Calculated properties

With HSE06, we obtain for the C vacancy in 4H-SiC (4H polytype, charge +1, spin 1/2, on the quasi-cubic site of C, about Cs symmetry, nucleus: Si with 3 C at 1.86 to 1.91 Å, 3.04 Å from the atom with the most spin) (remark: the isotropic part lacks core polarization) an isotropic ²⁹Si hyperfine coupling a of -94.3 MHz and an axial ²⁹Si hyperfine coupling b (A∥ = a + 2b) of -13.5 MHz.
With r2SCAN on HSE06 geometries, we obtain for a Si vacancy in diamond cubic Si (charge -1, spin 1/2, about C2v symmetry, nucleus: Si with 4 Si at 2.36 to 2.40 Å, 2.4 Å from the atom with the most spin, mean of 2 alike) (remark: not the lowest state that a search found; the ground state is unsure; the isotropic part lacks core polarization) an isotropic ²⁹Si hyperfine coupling a of -40.1 MHz and an axial ²⁹Si hyperfine coupling b (A∥ = a + 2b) of -5.41 MHz.
With DD-PBE0 on HSE06 geometries, we obtain for a vacancy–H defect pair (V_{O}–H_{i}) in zircon-type HfSiO4 (charge -2, spin 1/2, about C1 symmetry, nucleus: Si with 3 O at 1.70 to 1.72 Å, 2.7 Å from the atom with the most spin) (remark: the isotropic part lacks core polarization) an isotropic ²⁹Si hyperfine coupling a of 52.5 MHz and an axial ²⁹Si hyperfine coupling b (A∥ = a + 2b) of -6.71 MHz.
Calculations on a C–P defect pair (C_{O}–P_{Si}) in α-quartz SiO2 (charge +1, spin 1, about C1 symmetry, nucleus: Si with 3 O at 1.60 to 1.61 Å and 1 C at 1.82 Å, 1.82 Å from the atom with the most spin) with DD-PBE0 on HSE06 geometries (remark: the isotropic part lacks core polarization) yield an isotropic ²⁹Si hyperfine coupling a of 33.4 MHz and an axial ²⁹Si hyperfine coupling b (A∥ = a + 2b) of 1.47 MHz.